| Compound | Case | Functional | Remark | Isotropic ²⁷Al HFCC [MHz] | ²⁷Al dipolar hyperfine coupling b (A∥ = a_iso + 2b) [MHz] |
|---|---|---|---|---|---|
| α-alumina | carbon replacing aluminum (CAl), charge +3, spin 1, about C1 symmetry, nucleus: Al with 6 O at 1.83 to 1.99 Å, 1.88 Å from the atom with the most spin | DD-PBE0 on HSE06 geometries | the isotropic part lacks core polarization | -12.9 | 0.66 |
| w-aluminum nitride | vacancy–hydrogen complex (V_Al–H_i), charge -1, spin 1/2, about Cs symmetry, nucleus: Al with 4 N at 1.89 to 1.91 Å, 2.8 Å from the atom with the most spin | HSE06 | the isotropic part lacks core polarization | 3.59 | 0.36 |